When the reaction Al-N + CH3OH → Al-OCH3 + H-N of one molecule with one Al-N bond in amorphous AlN network (one typical site with d(Al–N) = 1.89 Å, CN(attacked Al) = 4 N, CN(leaving N) = 4 Al, ∠Al–N–Al = 100°, 121° and 122° to this bond) is calculated with rev-vdW-DF2 on r²SCAN+rVV10 geometries (remark: the same calculation in r2SCAN+rVV10 missed its lab check on reaction energies; a learned potential made the glass; other bonds change too; the search is unsure in glasses with a metal; the molecule falls apart with no barrier; the attacked bond doesn't fully break), the energy of reaction from the separated gas molecule and glass, negative when energetically favored is 5.17 eV.
When the ligand transfer F* + AlCl(CH3)2 → Cl* + AlF(CH3)2, which hands Cl to a top Ga atom (originally bonded to 3 F and 2 O; already with 2 Cl in place of as many F) on fluorinated β-Ga2O3(010), with 11.6 F per nm² (1.37 nm² cell) is calculated with RPBE//r²SCAN+rVV10 (remark: not checked against measurements; other bonds change too; the ligand ends on another atom; the surface is metastable, as it has a lower form), the reaction energy from the deepest bound state found to the separated products is 0.69 eV.
When the reaction Ru(Me-amd)* + H* → Ru* + HMe-amd* on Al/Ru-terminated RuAl(110) (HMe-amd: N,N'-dimethylacetamidine, Me-amd: N,N'-dimethylacetamidinate) is calculated with rev-vdW-DF2 (remark: this method puts whole depositions too far uphill), the reaction energy with each species adsorbed separately is 0.48 eV.
We ran RPBE//r²SCAN+rVV10 on the reaction F* + H* → HF(g) (recombinative desorption) at neighbouring atoms of two dimers in one row (Ge-F and Sn-H) on otherwise H-covered Ge(001)-2×1 (2.56 nm² cell) (remark: not checked against measurements) and found that its net reaction energy to the desorbed, separated products is 1.00 eV, its E_rxn, adsorbed final state, no desorption is 0.92 eV and its energy needed to release the adsorbed product into the gas phase is 0.07 eV.
We ran RPBE//rev-vdW-DF2 on the Ni(CH₂CHCH₂)* → Ni* + CH₂CHCH₂* step on aluminum-terminated Ni₂Al₃(101̄1) (remark: this method puts whole depositions too far uphill) and found that its reaction energy with each species adsorbed separately is 0.15 eV.
We ran rev-vdW-DF2//r²SCAN+rVV10 on the reaction Ti(NMe2)4 → Ti(NMe2)3* + NMe2* (dissociative adsorption) on bare β-Si3N4(0001) (calculated in a cell of 1.50 square nanometers) (remark: not checked against measurements; other bonds change too) and found that its reaction energy ΔEr with respect to the isolated reactants is -6.40 eV.
When the reaction SiH3Cl* → SiH3* + Cl* on Si-terminated MnP-type RhSi(011) (axes b < a < c) precovered with 8.8 Cl per nm² (1.58 nm² of surface per periodic cell) is calculated with rev-vdW-DF2 (remark: not checked against measurements), the reaction energy with each species adsorbed separately is -0.33 eV.
We ran optB88-vdW//rev-vdW-DF2 on bond cleavage in adsorbed SiBr₃I yielding SiBr₂I* + Br* on the Mo/Si termination of tetragonal MoSi₂(110) (remark: not checked against measurements) and found that its reaction energy with each species adsorbed separately is -0.66 eV.
We ran HSE06-D3(BJ)//r²SCAN+rVV10 on the etch step (*Ge)(*GeCl)(*Si)SiCl → the surface without it + SiCl2(g) (SiCl2 leaving, with its neighbour's Cl; once the site has reacted with 1 Cl2) on clean, dimer-reconstructed Si₀.₅Ge₀.₅(100) with buckled dimers in a p(2×2) cell (computational cell spanning 1.22 nm² in the surface plane) (remark: r2SCAN+rVV10 missed its lab check on desorption; for the first to leave a perfect terrace; one random arrangement of the alloy) and found that its rxn energy (to sep. products) is 4.62 eV.
When the etch step SF4(g) → 2 F (each on 2 Zr) + SF2 (on 1 O), with the surface's Zr-O parted (SF4 breaking its S-F bond) on adsorbate-free m-ZrO₂(001) (simulation cell with a 1.07 nm² cross-section parallel to the surface) is calculated with RPBE//r²SCAN+rVV10 (remark: not checked against measurements; the surface is metastable, as it has a lower form), the reaction energy referenced to the separated reactants is -3.65 eV.
When CH₃CH(CH₃)NCHCHNC(CH₂)CH₃_ad → CH₃CH(CH₃)NCH_ad + CH₃C(CH₂)NCH_ad on NiSi(010) (Ni/Si-term., b < a < c) is calculated with RPBE//rev-vdW-DF2 (remark: not checked against measurements; may include a sideways shift of the top layer, which this method favours), the reaction energy with each species adsorbed separately is 0.04 eV.
When the etch step (*Br)(*Sb)GaBr2 → the surface without it + GaBr3(g) (GaBr3 leaving; once the site has reacted with 3 Br2) on clean (110) surface of GaSb (simulation cell with a 1.58 nm² cross-section parallel to the surface) is calculated with HSE06-D3(BJ)//r²SCAN+rVV10 (remark: not checked against measurements; other bonds change too), the energy change of reaction through to fully separated products is 0.98 eV.
We ran HSE06-D3(BJ)//r²SCAN+rVV10 on the reaction Cl* + H* → HCl(g) (recombinative desorption) at two top atoms that face each other across a trough (In-Cl and As-H) on otherwise clean (110)-oriented InAs surface (cell cross-section 1.57 nm² parallel to the surface) (remark: not checked against measurements) and found that its net reaction energy to the desorbed, separated products is 1.06 eV, its E_rxn, adsorbed final state, no desorption is 0.48 eV and its energy needed to release the adsorbed product into the gas phase is 0.57 eV.
We ran rev-vdW-DF2 on SiH₃Cl* → SiH₂Cl* + H* on Si-precovered Co/Si-terminated CoSi(100) (13.7 Si/nm²) (1.17 nm² of surface per periodic cell) (remark: not checked against measurements) and found that its reaction energy with each species adsorbed separately is -0.96 eV.
We ran rev-vdW-DF2 on the reaction CH3OH* → CH2OH* + H* on Rh(111) precovered with 1.9 (EtCp) per nm² (1.57 nm² cell) (remark: not checked against measurements) and found that its reaction energy with each species adsorbed separately is -0.04 eV.
We ran optB88-vdW//rev-vdW-DF2 on the reaction AlH(CH3)2* → Al(CH3)2* + H* on Al-terminated θ-CuAl2(001) precovered with 2.2 dmap per nm² (1.83 nm² cell, dmap: 1-dimethylamino-2-propoxide) (remark: this method puts whole depositions too far uphill; the layer rearranges into a higher form than its reference, and a lower one may exist; the surface itself rearranges) and found that its reaction energy with each species adsorbed separately is 0.10 eV.
When the ligand transfer F* + CF3COOH → CF3COO* + HF, which hands CF3COO to a top Zn atom (originally bonded to 4 F and 1 O) on surface-fluorinated wurtzite ZnO(101̄0), θ(F) = 11.9 nm⁻² (simulation cell with a 1.34 nm² cross-section parallel to the surface) is calculated with r²SCAN+rVV10 (remark: not checked against measurements; the product has a lower form; the surface is metastable, as it has a lower form), the energy of the separated products relative to the separated reactants is -0.04 eV and the energy of the desorbed gaseous product relative to its adsorbed state is 0.60 eV.
We ran optB88-vdW//rev-vdW-DF2 on the reaction Mo((CH3)3CN)2(N(CH3)2)2* + H* → Mo((CH3)3CN)2(N(CH3)2)* + HN(CH3)2* on Si-terminated Mo5Si3(110) (remark: this method puts whole depositions too far uphill) and found that its reaction energy with each species adsorbed separately is -0.51 eV.
When the reaction O-H* + MoF6 → O-MoF5* + HF (first ligand exchange) on hydroxylated monoclinic HfO₂(1̄11) with 2.3 terminal and 2.3 bridging OH/nm² (cell cross-section 1.31 nm² parallel to the surface) is calculated with r²SCAN+rVV10 (remark: not checked against measurements; a surface atom is also pulled from its site; other bonds change too), the reaction energy with both reactants and products at infinite separation is -2.73 eV.
We ran rev-vdW-DF2//r²SCAN+rVV10 on the etch step *GeF + *O + HF(g) + HF(g) → *GeF-F + *O-H + HF(g) (HF splitting its H-F bond over GeF and O, with a second HF as the proton's relay) on fluorinated rutile GeO₂(110) with 5.6 terminal and 5.6 bridging F per nm² (computational cell spanning 1.07 nm² in the surface plane) (remark: not checked against measurements; other bonds change too; sensitive to the slab's thickness) and found that its E_rxn (non-interacting products minus non-interacting reactants) is 1.14 eV, its reaction energy ΔEr (free reactants to adsorbed products, desorption excluded) is 0.95 eV and its energy required to desorb the volatile reaction product is 0.19 eV.
We ran r²SCAN+rVV10 on the reaction Si-O + CH3OH → Si-OCH3 + H-O of one molecule with one Si-O bond in SiO₂ (amorphous, Si:OH = 6:1, model formula Si₃₆O₇₅H₆) (single 1.63 Å bond picked for low TS energy, attacked Si 4-fold coordinated by O, leaving O 2-fold coordinated by Si, bond angle at that O 136°) (remark: this method missed its lab check on reaction energies; the glass is a bond-switching model) and found that its energy of reaction from the separated gas molecule and glass, negative when energetically favored is -0.17 eV.
We ran RPBE//rev-vdW-DF2 on H atom transfer from adsorbed CH₃CH(CH₃)CH₃ to the Al-terminated NiAl(100) surface, leaving CH₃CH(CH₂)CH₃* (remark: not checked against measurements) and found that its reaction energy with each species adsorbed separately is -0.29 eV.
When the reaction MoCl* → Mo* + Cl* on Si-terminated Mo₃Si(110) precovered with 5.9 Si per nm² (1.35 nm² of surface per periodic cell) is calculated with optB88-vdW//rev-vdW-DF2 (remark: this method puts whole depositions too far uphill; the surface itself rearranges; the products may have a lower form, or attract), the reaction energy with each species adsorbed separately is 0.28 eV.
We ran optB88-vdW//rev-vdW-DF2 on Al(CH₃)Cl* → Al(CH₃)* + Cl* on Ni(111) (remark: this method puts whole depositions too far uphill) and found that its reaction energy with each species adsorbed separately is -0.15 eV.
We ran optB88-vdW//rev-vdW-DF2 on the reaction AlH(CH3O)* → AlH* + CH3O* on Al-terminated D023-ZrAl3(110) (remark: this method puts whole depositions too far uphill) and found that its reaction energy with each species adsorbed separately is 0.19 eV.
We ran rev-vdW-DF2 on the reaction H2O* → OH* + H* on Ir(211) precovered with 14.6 F per nm² (1.09 nm² cell) (remark: not checked against measurements; the layer rearranges into a lower form than its reference; the layer rearranges into a higher form than its reference, and a lower one may exist; the layer has a lower arrangement that the search missed) and found that its reaction energy with each species adsorbed separately is 1.83 eV.
When hydrogen transfer from adsorbed CH₃CH₂CH₂C to the Si-terminated HfSi(210) surface (b < c < a setting) to form adsorbed CH₃CH₂CHC is calculated with rev-vdW-DF2 (remark: not checked against measurements), the reaction energy with each species adsorbed separately is 0.15 eV.
We ran r²SCAN+rVV10 on the reaction S-S + NH3 → S-NH2 + H-S of one molecule with one S-S bond in amorphous GeS₂ network (at one 2.06 Å bond picked as typical, with the attacked S bonded to 2 S, and the leaving S to 1 S and 1 Ge at an angle of 96° to the bond) (remark: this method missed its lab check on reaction energies; a learned potential made the glass) and found that its energy of reaction from the separated gas molecule and glass, negative when energetically favored is 0.18 eV.
We ran r²SCAN+rVV10 on the reaction Si-N + HBr → Si-Br + H-N of one molecule with one Si-N bond in Si₂₈B₂₄N₅₄C₈H₁₀ model of amorphous SiBCN with 8 at.% hydrogen (minimum from a search over such bonds) (remark: this method missed its lab check on reaction energies; the glass is a bond-switching model; this glass's gap and easiest reactions may be those of defects) and found that its energy of reaction from the separated gas molecule and glass, negative when energetically favored is -1.32 eV.
We ran RPBE//rev-vdW-DF2 on the surface reaction BH₃(ads) + Br(ads) → BH₂(ads) + HBr(ads) on Mo(321) bearing 6.3 preadsorbed Br per nm² (1.11 nm² of surface per periodic cell) (remark: not checked against measurements) and found that its reaction energy with each species adsorbed separately is 0.96 eV.
We ran RPBE//r²SCAN+rVV10 on the reaction F* + H* → HF (ligand's removal by adsorbed hydrogen; following HF → F* + H*) on bare Co(0001) (0.84 nm² cell) (remark: not checked against measurements) and found that its net reaction energy to the desorbed, separated products is 0.43 eV, its E_rxn, adsorbed final state, no desorption is 0.52 eV and its energy needed to release the adsorbed product into the gas phase is -0.09 eV.
We ran PBE0-D3(BJ) on r²SCAN+rVV10 geometries on the reaction Mg-O + HF → Mg-F + H-O of one molecule with one Mg-O bond in amorphous MgAl₂O₄ network (one representative site: d(Mg–O) = 2.2 Å, attacked Mg neighbors 5 O, leaving O neighbors 2 Al + 2 Mg, ∠Mg–O–X = 90°, 95°, 106° from this bond) (remark: the same calculation in r2SCAN+rVV10 missed its lab check on reaction energies; a learned potential made the glass; other bonds change too; the search is unsure in glasses with a metal; the molecule falls apart with no barrier) and found that its energy of reaction from the separated gas molecule and glass, negative when energetically favored is -0.77 eV.